Calculated properties

Crystal & Symmetry & System & Method & Remark & Result \\
\hline
CsMo3Te3 & - & (10-10)-oriented slab, ca. 9 Å thick, outermost cesium exchanged for rubidium & hybrid DFT (HSE06) & doubtful: the k-mesh, or the interpolation on it, may be too coarse & vacuum work function 3.11 eV \\
Mg2Au9(001) surface & C2/m, No. 12 & film 12.4 angstroms in thickness & DFT (r2SCAN) & - & surface energy σ 1.12 J m⁻² \\
Zn3AsBr2I & Pm, No. 6 & neutral Zn-site vacancy (next to 1 As and 3 Br), 28-atom host supercell & hybrid DFT (HSE06) & doubtful: the moment doesn't fit the electron count, so bands are partly filled on this k-mesh & theoretical largest gap near EF 1.226 eV; theoretical energy gap between occupied and unoccupied states 0.000 eV; total magnetic moment per cell 1 Bohr magnetons; max. atomic spin moment ms 0.453 Bohr magnetons \\
RuRh2Pt6 & C2/m & (010) surface, 7.7 Å film & HSE03 & - & DOS within ~0.2 eV of EF 1.100 states/eV per atom \\
Hf5Ti2C7 & P-1, No. 2 & - & DFT (r2SCAN) & - & DOS within ~0.4 eV of EF 0.135 states/eV per atom \\
ordered Mg0.25Cd0.75S0.5Se0.5 & R3m, No. 160 & Na incorporated on the Mg sublattice, 1 of 4 replaced & hybrid DFT (HSE06) & doubtful: a missing or small moment may come from starting with too little spin, or none & theoretical largest gap near EF 2.006 eV; theoretical energy gap between occupied and unoccupied states 0.000 eV \\
LiCu2TaSe3S & Cm, No. 8 & - & WC & doubtful & hole eff. mass (directional harmonic avg.) 0.732 m₀ \\
NbPd(100) surface & C2/m, No. 12 & film 9.1 angstroms in thickness & DFT (r2SCAN) & - & surface energy σ 1.96 J m⁻² \\